formula	space group	method	average nearest-neighbor distance at the 6-coordinate Y site [angstrom]
Sc<sub>2</sub>InYN<sub>4</sub>	No. 12	DFT-r2SCAN	2.378
Sc5YN6	P2/m	DFT-r2SCAN	2.349
YNbO4	P21/c	DFT-r2SCAN	2.264
Y<sub>2</sub>S<sub>3</sub>	No. 12	DFT-HSE06	2.743
ScYAl<sub>2</sub>N<sub>4</sub>	No. 10	DFT-r2SCAN	2.309